We ran DFT-PBEsol on the (110) facet of MgCd4O5 (magnesium cadmium oxide) in I4/mmm, tetragonal (4.6 Å thick layer) and found that its ionization energy is 4.76 eV.
When CsKPtTe2 (cesium potassium platinum telluride) in Imm2, orthorhombic is calculated with PET-OMat-S (machine-learned potential), the volume is 37.1 Å³/atom.
When a neutral V-on-Ir antisite in V6IrAl in Pm-3 (32-atom cell, from the pure elements) is calculated with DFT-PBEsol, the defect formation energy is 2.02 eV.
We ran mBEEF on the Hf-Ir-Cu-Al compound HfIrCuAl in F-43m, cubic and found that its density of states within about 0.4 eV of the Fermi level is 0.533 states/eV per atom.